According to RPBE on rescaled rev-vdW-DF2 geometries, Cu in place of one Ni atom 2.0 Å below the ferromagnetic Ni(111) surface (remark: the same calculation in rev-vdW-DF2 missed its lab check on pure metals) has a formation energy of substitutional Cu on the Ni site, referenced to solid Cu and ferromagnetic solid Ni of 0.16 eV and a segregation energy E$_{seg}$ with respect to the same type of site at a depth of 4.0 Å (negative if this site is favoured) of -0.04 eV. At the r²SCAN+rVV10 level, the (11$\bar{2}$0) 180° domain wall in R3c LiTaO$_{3}$ (the Y wall, at +1% biaxial strain across the polar axis) shows a domain wall width 2ξ from a tanh fit of 2.9 Å. According to HISS, Ge dangling bond back-bonded to two Ge and one O near the Al$_{2}$O$_{3}$/Ge(001) interface (0.9 Å into the Ge from interface 1, the upper (001) face of Ge against Al2O3, total charge +1, reaction: Ge-H + H on an anion → bare Ge + H2) (remark: one path at one site in one model; the bonds that change differ from those named; not checked against measurements) has an energy of the reaction's starting structure, taking an isolated uncharged dangling bond plus free H$_{2}$ plus a hole at the germanium valence-band top as zero of -1.54 eV and a saddle-point energy measured from the separated neutral dangling bond, H$_{2}$ in vacuum and a hole at the valence band maximum of germanium of 0.55 eV. According to rev-vdW-DF2, cyclic CH(O)CH$_{2}$CH$_{2}$CHCHCH$_{2}$CH$_{2}$CH adsorbed on the Ir(111) surface (remark: some starts fell apart, so it may be short-lived) has a sum of net atomic Bader charges over the adsorbate of -0.55 e, a work function change upon adsorption at one adsorbate per 1.03 nm² of -1.20 eV and a harmonic ν$_{max}$ of the adsorbate of 2956 cm⁻¹. According to r²SCAN+rVV10, a surface Al atom (bonded to 3 O, and to C of the adsorbate; 0.7 Å above the adsorbate-free surface's top heavy atom) beside reacted SiMe3(OH) (split into C2H7OSi (on Al and O) and CH3 (on Al)) on pristine (0001) facet of α-phase Al$_{2}$O$_{3}$ (coverage 0.73 per nm²) (remark: other products may be lower) has a shortest Al–O bond of 1.73 Å, a largest bond length d(Al–O) of 1.93 Å and a d(Al–C_ads) of 1.97 Å. According to r²SCAN+rVV10//rev-vdW-DF2, the reaction acac* + HCOOH* → Hacac* + HCOO* on Co(0001) (Hacac: acetylacetone (enol), acac: acetylacetonate) (remark: the same calculation in rev-vdW-DF2 missed its lab check) has an activation barrier with respect to the separately adsorbed reactants of 0.61 eV. According to LAK + Boltzmann transport, fcc Cu(111) slab with one H adsorbate atom per surface supercell (89 Å² surface cell) (remark: the same calculation in r2SCAN missed its lab check) has a drift-momentum loss fraction 1 − p on electron scattering (specular = 0) of 0.379, a thickness-normalized surface resistivity contribution, Δρ·t per surface, thick film of 4.45 μΩ cm nm, a non-specular (diffuse) scattering cross section per defect of 15.6 Å² and a Δ(ρt)/n$_{d}$ with n$_{d}$ in nm⁻² (clean surface as reference) of 1.83 μΩ cm nm. According to harmonic transition-state theory on optB88-vdW//rev-vdW-DF2, Ti(CH3)2(ads) → Ti(CH2)(CH3)(ads) + H(ads) on TiN(100) with mixed N/Ti termination (remark: the same calculation in rev-vdW-DF2 missed its lab check on barriers; the barrier may be too low, as DFT didn't follow the whole path) has a log10 k$_{fwd}$ (s⁻¹) at 200 °C of 4.3, a log10 k$_{fwd}$ (s⁻¹) at 300 °C of 5.9 and a log10 k$_{fwd}$ (s⁻¹) at 400 °C of 7.0. According to DD-r²SCAN, Zr-site Si in monoclinic zirconium(IV) oxide (P2$_{1}$/c) (in its lowest form at each charge) (remark: the supercell may bias an open shell's anisotropy; not checked against measurements) has a rate of change of the formation energy with equibiaxial tensile strain in (001), charge +1, Fermi level at the top of the valence band of 220 meV/% and a linear coefficient of E$_{f}$(ε) for uniaxial stress in the [100] direction, ε > 0 in tension, charge state +1, ε$_{F}$ at the VBM of -66 meV/%. According to transition-state theory on optB88-vdW//r²SCAN+rVV10, the reaction MoCl5 → MoCl4* + Cl* at a full inhibitor layer of 1-hexene (bound by BuCHCH2 → C6H11* + ½ H2; 3.4 per nm²), less one molecule per cell, on bare tungsten(110) (1.48 nm² cell, gas at 10 Pa) (remark: not checked against measurements; an unconfirmed saddle; the inhibitors move aside, over an unknown barrier; with estimated vibrations) has an Arrhenius parameter E$_{a}$ for the rate constant from the adsorbed state at 400 °C of 0.05 eV, a log10(k/s⁻¹) from the adsorbed state at 400 °C of 12.8, a log10 of the reverse rate constant in s⁻¹ at 400 °C of 11.5 and a log10(r$_{fwd}$ / s⁻¹) per site at 400 °C, reverse reaction neglected of 4.1. According to DFT (PBEsol), the band of the bend of GeH bonded to two Ge (one mode per cell) at the reacting site after the step GeH3* → GeH* + H2(g) (at two bonded surface atoms (Ge-GeH3 and Ge-H)) on otherwise H-covered Si(110) (1.3 nm² cell) (remark: the product may have lower forms) has a harmonic vibrational frequency of 519 cm⁻¹. At the B2GP-PLYP-D3(BJ)//ωB97X-D3(BJ) level, the gas-phase EI fragmentation InF$_{2}$Br + e⁻ → [InFBr]⁺ + F + 2e⁻ (remark: not checked against measurements) shows a thermodynamic energy threshold E$_{thr}$ at 0 K of 12.69 eV. According to PBEsol on r²SCAN+rVV10 geometries, anatase TiO2 with 4 Sc for Ti and 4 Sb for Ti in 8 formula units (lowest arrangement found, stress-free, space group I-4m2, the ideal anatase cell's axes a ≤ b) (remark: not checked against measurements) has an average a-axis dynamical effective charge of antimony of 5.20 e, an average Z*$_{bb}$(Sb) of 5.20 e, an average Born effective charge of Sb along the c axis of 4.37 e, an average a-axis dynamical effective charge of scandium of 3.67 e, an average Z*$_{bb}$(Sc) of 3.67 e and an average Born effective charge of Sc along the c axis of 3.73 e. At the ωB97M-V//r²SCAN+rVV10 level, HfCl$_{4}$ on GaAs(110) with OH on all top Ga sites and H on all top As sites, one per site (coverage 0.74 per nm², intact) (remark: not checked against measurements; the surface is metastable, as it has a lower form; at best metastable, as a reacted form is lower in r2SCAN+rVV10) shows an adsorption energy, defined as E(adsorbate/surface) − E(surface) − E(free adsorbate) of -1.85 eV. At the PBE0-D3(BJ)/SMD//B3LYP-D4 level, hydrolysis of the Ga–As bond in the GaAs cluster model Ga(OH)$_{2}$(H$_{2}$O)-AsH$_{2}$ by H2O in aqueous solution (4 further explicit waters, in pure water, hydrolysis) (remark: this method missed its lab check; the change with temperature is unreliable; the metal has fewer neighbors than in many solids, so may react far more easily than its film; the metal may hold too few waters; ωB97M-V's barriers on metals are below measured ones) shows a log10 of the Eyring rate constant per bond (s⁻¹) in pure water at 80 °C of 2.1 and a log10 of the Eyring rate constant per bond (s⁻¹) in pure water at 160 °C of 2.6. According to transition-state theory on r²SCAN+rVV10, AlCl3 adsorbed on a full inhibitor layer of (dimethylamino)trimethylsilane (bound by SiMe3(NMe2) → SiC5H14N* + ½ H2; 1.9 per nm²) on bare ruthenium(0001) (1.57 nm² cell) (remark: not checked against measurements; the inhibitors move aside, over an unknown barrier; with estimated vibrations) has an activation energy for molecular desorption from the Arrhenius equation at 250 °C of 1.35 eV, a lg(A/s⁻¹) for desorption of the undissociated molecule, T = 250 °C of 16.5, a lg(k$_{des}$/s⁻¹), molecular desorption, T = 150 °C of 0.4, a lg(k$_{des}$/s⁻¹), molecular desorption, T = 250 °C of 3.5 and a lg(k$_{des}$/s⁻¹), molecular desorption, T = 350 °C of 5.6. According to RPBE, Al$_{3}$Sc (L12, Cu3Au structure type), Σ5 (210)[001] symmetric tilt GB, P on Sc site (one solute atom per 1.12 nm²) (remark: not checked against measurements; a lower, rearranged form isn't counted) has a solute-induced change in the work of separation per solute atom in the Rice-Wang model, lowest-energy site on either fracture surface (negative = embrittling) of -0.69 eV. At the LAK on r²SCAN geometries level, heavily doped SiGe (F-43m) with 1.56% substitution of Si by Ga ([Ga] = 3.7×10²⁰ cm⁻³) (ordered alloy, periodic array of neutral dopants, at the undoped r2SCAN lattice, no spin-orbit coupling) (remark: not checked against measurements) shows a p/N$_{A}$ of 1. At the ωB97M(2)//PBE0-D3(BJ) level, the gas-phase reaction GeMe3(vinyl) → GeHMe3 + C2H2 (remark: not checked against measurements) shows a one-step activation enthalpy at 298 K of 361.9 kJ mol⁻¹. At the r²SCAN-D4//ωB97X-D3(BJ) level, gas-phase CHF$_{2}$Br fragmenting into CHFBr and atomic fluorine (remark: not checked against measurements) shows a bond strength (BDE, 0 K) of 4.90 eV. At the transition-state theory on optB88-vdW//r²SCAN+rVV10 level, HfI4 adsorbed on a full inhibitor layer of acetylacetone (enol) (bound by Hacac + OH* → C5H7O2* + H2O; 3.3 per nm²) on amorphous HfO2 with 6.7 OH per nm² (1.19 nm² cell, gas at 10 Pa) (remark: not checked against measurements; one patch of a glass that a learned potential made; the adsorbed precursor has a lower state, perhaps behind a barrier; with estimated vibrations) shows a log10 of the fractional coverage of physisorbed or chemisorbed intact molecules in equilibrium with the gas at 250 °C, not counting reactions of -7.8. At the r2SCAN meta-GGA level, Ti at the coincidence interface of Mo(110) with Ti-terminated TiN(111) (one solute atom per 0.98 nm², matched at 14:13 surface cells, rotated by 0.8°, TiN strained by 0.2% and -2.7%) (remark: this method missed its lab check; an idealized interface, with no sites tried inside the TiN) shows a solute-induced change in the work of separation per solute atom in the Rice-Wang model, solute on the TiN side after fracture (negative = embrittling) of 1.23 eV and a solute effect on work of separation, ΔW$_{sep}$ per unit area, solute on the TiN cleavage surface of 0.20 J m-2. At the r²SCAN+rVV10 on rescaled rev-vdW-DF2 geometries level, substitutional Mo at the Ti site 4.7 Å below the Si-terminated C54-TiSi$_{2}$(111) surface (axes a < b < c) (remark: the same calculation in rev-vdW-DF2 missed its lab check on pure metals; the clean surface is partly reconstructed) shows a substitutional energy of Mo at the Ti site (μ_Mo and μ_Ti from the pure solids) of 0.37 eV. At the r2SCAN meta-GGA level, a Zn atom (bonded to 4 O; 3.88 Å from the defect) at an O vacancy holding one H (charge +1; as H on metal; the missing O was bonded to 3 In and 1 Zn; nearest metals Zn at 1.9 Å, In at 2.2 Å, In at 2.3 Å, In at 2.7 Å and Zn at 3.6 Å) in In-Ga-Zn oxide (amorphous, 1:1:2 metal atomic ratio) (remark: not checked against measurements; a learned potential made the glass; includes a lasting rearrangement of the glass; without the cell's charged background, about 0.2 eV higher per unit of positive charge; with the core hole its sign may differ) shows a Zn 1s binding energy shift in the initial-state approximation, relative to the Zn mean in the pristine film of 0.16 eV and an initial-state Zn 1s core-level binding energy shift relative to the same atom in the defect-free structure of 0.11 eV.